Calculated properties

Formula; Symmetry; System; Method; Magnetic moment [μB per atom]
NiAs-type CrSb(10-10) surface; P6_3/mmc, no. 194; 3.4 Å film; LDA; 1.58